Computed values

formula	system	functional	Hirshfeld charge of the rhodium atom [e]	Hirshfeld charge of the N,N'-diisopropylacetamidinate ligand [e]	net charge on the bound ethylene molecule from Hirshfeld population analysis [e]	Hirshfeld spin on Rh	Hirshfeld spin population on the N,N'-diisopropylacetamidinato ligand	Hirshfeld spin population on the ethylene ligand
gaseous Rh(iPr-amd)(C2H4)⁺	doublet, cation of: (N,N'-diisopropylacetamidinato)(ethylene)rhodium	ωB97X-D3(BJ)	0.47	0.43	0.10	0.60	0.40	-0.01